Calculated properties

Calculations on MgSiN2(100) covered by Rh(001) with r²SCAN+rVV10 yield a spacing of 1.69 Å.
With DFT-r2SCAN, we obtain for oxygen interstitial defect at the junction of C49-TiSi2(010) with silicon (001) (1.69×10¹⁴/cm²) (remark: another sort of site lies lower; the contact is strongly strained; an idealized interface; this method failed its lab check) an energy relative to the main interface site (as an interstitial, in the interior of Si) of 0.92 eV, an energy relative to the main interface site (as an interstitial, in the interface) of 0.00 eV, an energy relative to the main interface site (in place of Si, in the first atomic layer of C49-TiSi2) of 0.06 eV, an energy relative to the main interface site (in place of Si, in the interior of C49-TiSi2) of 2.35 eV and an energy relative to the main interface site (as an interstitial, in the interior of C49-TiSi2) of 3.28 eV.
Calculations on I4/mcm W5Si3(110) on P-4m2 AlInAs2(100) [zincblende (110)] with r²SCAN+rVV10 yield a shortest distance across of 2.39 Å and an interface dipole of 0.29 eV.
Calculations on a largely disordered La3Cu/Al2O3 gate stack, interfacial oxygen 4.5 nm⁻² with DFT-r2SCAN (remark: a learned potential made the glass; this method failed its lab check) yield an effective work function of 3.213 eV.